Ir2CuZn (No. 99), under uniaxial strain of +1.5% in the [100] direction by r2SCAN+rVV10 → density of states within about 0.2 eV of the Fermi level 0.743 states/eV per atom, mean Fermi velocity 3.607 10⁵ m/s, energy relative to the unstrained cell 2.484 meV/atom, uniaxial stress, positive in tension 3.420 GPa
CdZr2Au3 (No. 123) by PBEsol → density of states within about 0.2 eV of the Fermi level 0.708 states/eV per atom, Drude plasma energy (mean over directions) 6.102 eV, Drude plasma energy (in the basal plane) 6.691 eV, resistivity times mean free path, ρλ (mean over directions) 8.633 10⁻¹⁶ Ω m², resistivity times mean free path, ρλ (in the basal plane) 6.976 10⁻¹⁶ Ω m², resistivity times mean free path, ρλ (along c) 16.44 10⁻¹⁶ Ω m²
NbTiGe (No. 139), at the lattice parameters of HfTiGe by r2SCAN → density of states within about 0.2 eV of the Fermi level 0.667 states/eV per atom
LuMo5 (No. 123), under uniaxial strain of +1% in the [100] direction by r2SCAN → density of states within about 0.2 eV of the Fermi level 0.730 states/eV per atom, energy relative to the unstrained cell 1.521 meV/atom, uniaxial stress, positive in tension 2.894 GPa
Hf4AlSnC2 (No. 187) by PBEsol → density of states within about 0.2 eV of the Fermi level 0.303 states/eV per atom, shear modulus (Hill average) 104.2 GPa, Young's modulus (Hill average) 252.9 GPa, elastic constant C11 285.8 GPa, elastic constant C12 72.80 GPa, elastic constant C13 85.69 GPa
YPd2Al3 (No. 191), under biaxial strain of -1.5% in the (10-10) plane by PBEsol+SOC → density of states within about 0.2 eV of the Fermi level 0.426 states/eV per atom
MoGeO2 (No. 12) by HSE06 (remark: doubtful) → density of states within about 0.2 eV of the Fermi level 0.274 states/eV per atom
YZrSnC (No. 187), at the lattice parameters of ScZrSnC by r2SCAN+SOC → density of states within about 0.2 eV of the Fermi level 0.274 states/eV per atom
Ge4SiC3 (No. 156) by HSE06 → density of states within about 0.2 eV of the Fermi level 0.144 states/eV per atom
YZr3N4 (No. 221) by PBEsol → density of states within about 0.2 eV of the Fermi level 0.281 states/eV per atom
Y2Ru2GeSi (No. 99), at a pressure of 4 GPa by PBEsol+SOC → density of states within about 0.2 eV of the Fermi level 0.708 states/eV per atom
ordered PtS0.5Se1.5 (No. 8) by HSE06+D3(BJ) → density of states within about 0.2 eV of the Fermi level 0.113 states/eV per atom